Calculations on Sr₂CaPbTe₄ (space group P2/m, #10) with r²SCAN yield a minimum optical phonon frequency ω_min at the Γ point (imaginary modes negative) of 41.12 cm⁻¹.